Calculated properties

PBEsol gives Na₂MgZnAs₂ (P-4m2) a length of lattice vector a of 4.222 angstrom, a unit cell dimension c of 7.109 angstrom, a density of 3.741 g cm⁻³, an average nearest-neighbor distance of 2.750 angstrom, a shortest Zn nearest-neighbour distance of 2.625 angstrom and a maximum distance from Zn to its first-shell neighbors of 2.625 angstrom.
PBEsol predicts that ordered NaCl₀.₈Br₀.₂ (R-3m) (ε_biax = -0.75% in the (0001) plane) has a length of lattice vector a of 3.971 angstrom, a unit cell dimension c of 49.35 angstrom, a density of 2.488 g cm⁻³, an average nearest-neighbor distance of 2.812 angstrom, a shortest Na nearest-neighbour distance of 2.801 angstrom and a maximum distance from Na to its first-shell neighbors of 2.907 angstrom.
PBE gives HoFeB₄ (Pbam) a length of lattice vector a of 5.875 angstrom, a length of lattice vector b of 11.36 angstrom and a unit cell dimension c of 3.363 angstrom.
LDA gives alpha-cristobalite silica (P4₁2₁2) (ε_biax = +1% in the (110) plane) a length of lattice vector a of 4.960 angstrom, a unit cell dimension c of 6.911 angstrom, a density of 2.347 g cm⁻³, an average nearest-neighbor distance of 1.609 angstrom, a shortest O nearest-neighbour distance of 1.609 angstrom and a maximum distance from O to its first-shell neighbors of 1.610 angstrom. Experimentally, unstrained SiO2 (cristobalite, P41212) has a density of 2.26 g/cm³ (X-ray density, phase in fly ash sintered at 1200 C, X-ray diffraction). Experimentally, unstrained SiO2 (α-cristobalite, P41212) has a = 4.971, c = 6.928 Å (296 K).